crystal	space group	system	theory	strain normal to the (0001) plane [%]
rhombohedral nickel monoaluminide	R-3m	-0.8% (0001) biaxial strain	GGA-PBE	0.410
trigonal Ag5LiF6	P-3m1	-1% (0001) biaxial strain	GGA-PBE	0.865
hexagonal Sc2Ta2Al3	P6/mmm	+1% (0001) biaxial strain	GGA-PBEsol	-0.408
Hg2AsI	R3m	-1.6% biaxial strain in the (0001) plane	GGA-PBEsol	0.954